formula & system & method & remark & intrinsic coercive field for forward switching, from the steepest slope of the energy path [MV/cm] & backward intrinsic coercive field (maximum-slope estimate from the switching path) [MV/cm] \\
\hline
polar orthorhombic (Pca21) Hf0.5Zr0.5O2 with Ba on 3.12% of the cation sites and compensating vacancies on 1.56% of the O sites & (001) film at +1% biaxial strain, one quasi-random Zr16Hf15BaO63 cell, uniform polarization reversal with oxygen crossing the cation planes, through Pbcm & DFT-LDA & the same calculation in r2SCAN+rVV10 missed its lab check; real films switch at far lower fields & 16.6 & 16.7 \\
polar o-phase ZrO$_{2}$ (Pca21, No. 29) with Se at an anion-site fraction of 6.25% & Zr$_{32}$O$_{60}$Se$_{4}$ simulation cell under stress-free conditions, homogeneous 180° switching through the Pbcm structure with oxygen crossing the metal-atom planes & r²SCAN+rVV10 & this method missed its lab check; real films switch at far lower fields & 11.1 & 11.1 \\
Hf$_{0.5}$Zr$_{0.5}$O$_{2}$:Er (Pca2₁, 6.25% cation-site substitution, 1.56% of O sites vacant for charge balance) & Hf$_{15}$Zr$_{15}$Er$_{2}$O$_{63}$ SQS (one configuration), (001) film strained biaxially by -2%, collective polarization reversal, anions crossing the cation planes, Pbcm-mediated & r²SCAN & the same calculation in r2SCAN+rVV10 missed its lab check; real films switch at far lower fields & 19.0 & 18.2 \\
Pca2₁ Hf$_{0.25}$Zr$_{0.75}$O$_{2}$ with 3.12% Ti on the cation sites & stress-free cell, one SQS of composition Zr$_{24}$Hf$_{7}$TiO$_{64}$, uniform +P to -P reversal, polar ↔ spacer layers & GGA-PBEsol & the same calculation in r2SCAN+rVV10 missed its lab check; another path to the same state is lower; real films switch at far lower fields & 15.3 & 15.4 \\
wurtzite-type Al$_{0.75}$Sc$_{0.25}$N with calcium substituted on 8.33% and hafnium on 8.33% of the cation sites & no applied stress, one quasirandom Al$_{28}$Sc$_{12}$Hf$_{4}$Ca$_{4}$N$_{48}$ supercell, single-domain homogeneous reversal by way of the h-BN-type structure & r²SCAN & the same calculation in r2SCAN+rVV10 missed its lab check; real films switch at far lower fields & 12.6 & 11.6 \\
polar o-Hf$_{0.5}$Zr$_{0.5}$O$_{2}$ co-doped with cation-site Al (6.25%) and anion-site F (3.12%) & stress-free, one Hf$_{15}$Zr$_{15}$Al$_{2}$O$_{62}$F$_{2}$ SQS, homogeneous ferroelectric reversal along the tetragonal-mediated path & GGA-PBEsol & the same calculation in r2SCAN+rVV10 missed its lab check; the tetragonal structure is distorted; real films switch at far lower fields & 11.4 & 11.2 \\
Sc,Mo-codoped polar orthorhombic HfO$_{2}$ (Pca2₁) with 6.25% Sc and 3.12% Mo on the cation sites & no applied stress, one quasirandom Hf$_{29}$Sc$_{2}$MoO$_{64}$ supercell, single-domain homogeneous reversal, Pbcm-mediated, O crossing from one side of the cation planes to the other & r²SCAN+rVV10 & this method missed its lab check; real films switch at far lower fields & 17.4 & 17.4 \\
wurtzite-type ZnO with sodium substituted on 4.17% and yttrium on 4.17% of the cation sites & no applied stress, one quasirandom Zn$_{44}$Na$_{2}$Y$_{2}$O$_{48}$ supercell, single-domain homogeneous reversal by way of the h-BN-type structure & r²SCAN+rVV10 & this method missed its lab check; real films switch at far lower fields & 14.3 & 14.0 \\
HfO$_{2}$:Sc (Pca2₁, 6.25% cation-site substitution, 1.56% of O sites vacant for charge balance) & ε = -2% (biaxial), (111) film, Hf$_{30}$Sc$_{2}$O$_{63}$ SQS supercell, uniform P reversal, spacer and polar layers trading places & DFT-LDA & the same calculation in r2SCAN+rVV10 missed its lab check; real films switch at far lower fields & 13.3 & 11.9 \\
HfO$_{2}$:Gd (Pca2₁, 6.25% cation-site substitution, 1.56% of O sites vacant for charge balance) & biaxially strained (-2%) (111) film, single Hf$_{30}$Gd$_{2}$O$_{63}$ SQS, coherent polarization reversal through the tetragonal structure & DFT-LDA & the same calculation in r2SCAN+rVV10 missed its lab check; real films switch at far lower fields & 7.7 & 9.1 \\
Hf$_{0.5}$Zr$_{0.5}$O$_{2}$:Sr (Pca2₁, 3.12% cation-site substitution, 1.56% of O sites vacant for charge balance) & biaxially strained (-2%) (001) film, single Zr$_{16}$Hf$_{15}$SrO$_{63}$ SQS, coherent polarization reversal through the tetragonal structure & DFT-LDA & the same calculation in r2SCAN+rVV10 missed its lab check; real films switch at far lower fields & 9.6 & 5.5 \\
polar orthorhombic (Pca21) ZrO2 with Sc on 3.12% of the cation sites and H on 1.56% of the anion sites & stress-free, one quasi-random Zr31ScO63H cell, uniform polarization reversal through the tetragonal structure & DFT-LDA & the same calculation in r2SCAN+rVV10 missed its lab check; real films switch at far lower fields & 10.7 & 10.2 \\
polar orthorhombic (Pca21) ZrO2 & (101) film at -1% biaxial strain, uniform polarization reversal through the tetragonal structure & GGA-PBEsol & the same calculation in r2SCAN+rVV10 missed its lab check; real films switch at far lower fields & 10.7 & 10.7 \\
wurtzite-type GaN with beryllium substituted on 12.5% and silicon on 12.5% of the cation sites & no applied stress, one quasirandom Ga$_{36}$Be$_{6}$Si$_{6}$N$_{48}$ supercell, single-domain homogeneous reversal by way of the h-BN-type structure & r²SCAN & the same calculation in r2SCAN+rVV10 missed its lab check; real films switch at far lower fields & 38.3 & 38.5 \\
Mg,Ta-codoped polar orthorhombic ZrO$_{2}$ (Pca2₁) with 3.12% Mg and 6.25% Ta on the cation sites & stress-free, one Zr$_{29}$Ta$_{2}$MgO$_{64}$ SQS, homogeneous ferroelectric reversal along the tetragonal-mediated path & DFT-LDA & the same calculation in r2SCAN+rVV10 missed its lab check; real films switch at far lower fields & 10.4 & 10.9 \\
Sr,Mo-codoped polar orthorhombic ZrO$_{2}$ (Pca2₁) with 6.25% Sr and 6.25% Mo on the cation sites & stress-free cell, one SQS of composition Zr$_{28}$Sr$_{2}$Mo$_{2}$O$_{64}$, uniform +P to -P reversal, polar ↔ spacer layers & GGA-PBEsol & the same calculation in r2SCAN+rVV10 missed its lab check; real films switch at far lower fields & 6.9 & 7.0 \\